Calculated properties

Compound, Symmetry, Case, Functional, Remark, Result, expt.
Al3Ga2Sb5, #8, -, DFT-PBE, -, shortest Sb–neighbor distance in the first coordination shell 2.691 Å; first-shell Sb bond distance (max.) 2.700 Å, -
GaAl4P2Sb3, R3m, -1.5% biaxial strain in the (10-10) plane, PET-MAD-S 1.6 (machine-learned potential), -, V/N 25.1 Å3/atom, -
VMoC, I-4m2, -, DFT-PBEsol, -, V/N 11.6 Å3/atom, -
NbZr2HfO8, #8, -, WC, -, formation energy -3.31 eV atom⁻¹, -
Sn5Ge4C, R3m, -, DFT-PBEsol, -, ρ 5.741 g/cm³; average nearest-neighbor distance 2.474 Å; cell parameter a 4.150 Å; c-axis lattice parameter 52.13 Å; mean distance between the carbon site and the 4 closest atoms 2.390 Å, -
Ga2In2P2SbAs, #8, -, PET-MAD-S 1.6 (machine-learned potential), -, GH 32.66 GPa; Young's modulus E in the Hill approximation 82.94 GPa; ω_max(Γ) of the simulation cell 341.2 cm⁻¹; energy difference ΔE with respect to the Pm arrangement having 62% dissimilar-atom pairs 17.05 meV per atom; Poisson's ratio from the Hill-averaged bulk and shear moduli 0.270; Vickers hardness (empirical model) 4.932 GPa, -
ZrSiC2, #156, "ordering with P3m1 symmetry, 38% of pairs unlike", DFT-PBE, -, total-energy difference E − E(ordered P63mc) -40.62 meV per atom, -
Pd2SrAs2, #139, under 4 GPa pressure, DFT (LDA), -, lowest zone-centre optic mode frequency (negative when imaginary) 43.85 cm⁻¹, -
Pt6Co5Fe, #65, -, MACE-MPA-0 (machine-learned potential), without LO-TO splitting, highest-frequency Γ mode without LO–TO splitting 229 cm⁻¹, -
Mo2S3Se, #156, -, DFT-PBEsol, -, theoretical Eg^dir 1.316 eV, -
In8Te2Se3S3, P3m1, +0.8% uniaxial strain along [1-100], PBE+D3(BJ), -, cell parameter a 4.074 Å; c-axis lattice parameter 33.32 Å; ρ 5.250 g/cm³; average nearest-neighbor distance 2.666 Å; shortest Se–neighbor distance in the first coordination shell 2.666 Å; first-shell Se bond distance (max.) 2.674 Å, -
SnSe, -, "sheet, +2.4% biaxial strain in its plane", SevenNet-0 (machine-learned potential), -, "strain energy per atom 6.392 meV per atom; average in-plane stress σ2D (+ tensile, − compressive) 0.817 N/m", -
NiSnBr4, -, 2D slab, HSE03, -, E_vac − E_VBM 6.06 eV, -
Pt3Co3Fe2, #47, -, EAM (force field), without LO-TO splitting, highest-frequency Γ mode without LO–TO splitting 261 cm⁻¹, -
rutile hafnium dioxide, -, -, PBE0, -, theoretical Eg^dir 6.335 eV, HfO2 (phase not stated): smallest direct gap 5.9 eV
pyrochlore SbAgO3, -, -, DFT (LDA), -, formation energy -1.18 eV atom⁻¹, -